First-principles data

formula	symmetry	system	theory	result
W₂Si₃Ge	Amm2, orthorhombic	-	r²SCAN	density of states within about 0.2 eV of the Fermi energy 0.083 states/eV per atom
HfW(100) surface	Cmmm, orthorhombic	6.7 Å film	PBEsol	density of states within about 0.2 eV of the Fermi energy 1.474 states/eV per atom
TaNbN₂	Pmm2, orthorhombic	-	r²SCAN	density of states within about 0.2 eV of the Fermi energy 0.043 states/eV per atom
hcp Pd	P63/mmc	(10-10) surface, 18.8 Å film	PBEsol	density of states within about 0.2 eV of the Fermi energy 2.226 states/eV per atom
CuAu-type NaBi(110) surface	-	4.8 Å film	PBEsol	density of states within about 0.2 eV of the Fermi energy 0.317 states/eV per atom
RuIr(11-20) surface	R-3m, rhombohedral	9.5 Å film	PBEsol	density of states within about 0.2 eV of the Fermi energy 1.295 states/eV per atom
TiCrO₄(100) surface	Cmmm, orthorhombic	6.4 Å film	PBEsol	density of states within about 0.2 eV of the Fermi energy 0.414 states/eV per atom; near-E_F spin polarization 100 %; largest atomic spin magnetic moment 1.520 μ_B
B2 PdAl	Pm-3m	(110) surface, 6.5 Å film	PBE	density of states within about 0.2 eV of the Fermi energy 0.416 states/eV per atom
HfCoSi(110) surface	F-43m, cubic	10.2 Å film	r2SCAN+rVV10	density of states within about 0.2 eV of the Fermi energy 0.726 states/eV per atom; near-E_F spin polarization -23.79 %; largest atomic spin magnetic moment 0.647 μ_B
Sn₃H	-	2D form	RPBE	density of states within about 0.2 eV of the Fermi energy 0.026 states/eV per atom
Zr₂Au(100) surface	I4/mmm, tetragonal	9.9 Å film	LDA	density of states within about 0.2 eV of the Fermi energy 1.020 states/eV per atom
RuNi	R-3m, rhombohedral	-	PBE	density of states within about 0.2 eV of the Fermi energy 1.385 states/eV per atom; average electron speed at the Fermi level 3.565 10⁵ m/s